DFT-HSE06 predicts that N on Se's site next to P on Se's site in 2H-WSe2 (P63/mmc) (2H polytype, at the measured lattice, charge 0, C1 symmetry) has an average distance between the defect N atom and 3 neighboring W atoms of 1.987 Å and an average distance between the defect P atom and 3 neighboring W atoms of 2.409 Å.